Simulation summary

Compound & Space group & Functional & DOS within ~0.2 eV of E$_F$ [states/eV per atom] & Spin polarisation near the Fermi level [%] & Maximum local spin moment [μ_B] \\
\hline
SmAsSe & P4/nmm, tetragonal & GGA-PBEsol & 2.763 & 88.61 & 5.196 \\